Computed values

compound	space group	case	functional	remark	surface energy [J/m2]
Hf₂RuAu₆(100)	C2/m	d_slab = 12.0 Å	HSE12s	doubtful: it includes the strain energy of another functional's geometry	1.31
AgCuAl₂Se₄(100)	I4̄2m	d_slab = 11.2 Å	MS0	doubtful: it includes the strain energy of another functional's geometry	0.94
AgCu	P4/nmm	(100) surface, 7.1 Å film	EAM (force field)	-	1.18
Ag6InAl	R-3	(11-20) surface, 7.6 Å film	r²SCAN	-	0.87
Zr₃SnN(100)	Cmcm	d_slab = 6.9 Å	PET-OMAD-S (machine-learned potential)	-	1.98
La2ScInO6	P21/c	(010) surface, 8.5 Å film	GGA-PBEsol	-	1.19
Ca₂Pt₂GaSn₃(010)	Cm	d_slab = 4.4 Å	HSE	doubtful: it includes the strain energy of another functional's geometry	0.91
YB₂C(010)	Pbam	d_slab = 6.8 Å	optB86b-vdW	doubtful: it includes the strain energy of another functional's geometry	2.65